DFT results

ScTi4Mn2 (space group #139), (101)-oriented surface; r2SCAN meta-GGA; surface energy 1.74 J/m²
CuPdO2 (space group P42/mmc); r²SCAN+U; density 7.19 g/cm³
GdRu3B2 (space group #191); r2SCAN meta-GGA; energy of formation -0.48 eV per atom
Fe5Sn7 (space group #107); r2SCAN meta-GGA; shear modulus 40 GPa; Young's modulus 99 GPa
Fe4Al5 (space group #83); r2SCAN meta-GGA; energy of formation -0.19 eV per atom
trimanganese silicide (space group #221); r2SCAN meta-GGA; energy above competing phases 51 meV/atom; states at Fermi level 0.45 per eV per atom
(NH4)4P4O12 (space group #64); r²SCAN+rVV10; net moment 0.00 μB per atom
Ru2P2Se (space group #4); r²SCAN+rVV10 (remark: the magnetic order is undecided); net moment 0.00 μB per atom
GaIrWO6 (space group #102); r²SCANh; volume 10.5 Å³ per atom
V2MnCo3 (space group P-3m1), (10-10) surface; r²SCAN+rVV10; surface energy 3.18 J/m²
Tm2Ge2O7 (space group Fd-3m); r2SCAN meta-GGA (remark: 4f levels left out); calculated band gap 4.26 eV
MgNi6Ga (space group #123); DFT (PBEsol); calculated band gap 0.00 eV
Al2C (space group #147); r2SCAN meta-GGA; net moment 0.00 μB per atom
CsScGeSe4 (space group I-4), gap: G0W0, wavelength: 589, thickness: 500; r²SCAN with independent particles and G0W0's gap, at 589 nm; refractive index at 589 nm, if that lies below the direct gap 2.21; birefringence at 589 nm, if that lies below the direct gap 0.134
Sn3O2 (space group #129); r²SCAN+rVV10; density 6.64 g/cm³; energy above competing phases 136 meV/atom; cohesive energy 4.25 eV/atom; states at Fermi level 0.25 per eV per atom
molybdenum(III) oxide (space group #167), (11-23)-oriented surface; r2SCAN meta-GGA; work function 3.63 eV
LaRhB (space group #65); r2SCAN meta-GGA; volume 17.8 Å³ per atom
CdAl3Sb5 (space group #4); r²SCAN+rVV10; volume 31.2 Å³ per atom
Ti3NbFe6Sb4 (space group #35), (112)-oriented surface; r2SCAN meta-GGA; surface energy 1.59 J/m²
CrBi3As (space group #4); r²SCAN+rVV10; largest atomic moment 2.88 μB; magnetisation 0.00 T; size of the spin polarisation at Fermi level 2 %; lead of parallel spins over the best other order -51 meV per magnetic atom
Li6Nb4Mn5H30 (space group Imm2); PBEsol+DMFT at 600 K with a fixed double counting; magnetic ions' share of the states at the poorer edge of the gap by DMFT, taken as 0 if there is no gap or a wide band sets it 0.00 %
Cu2AgSn (space group #59); r2SCAN meta-GGA; net moment 0.00 μB per atom
Rh2OS2 (space group P3221); r²SCAN+rVV10; energy of formation -0.75 eV per atom
SrCa2BiN3 (space group #121); r2SCAN meta-GGA; volume 18.9 Å³ per atom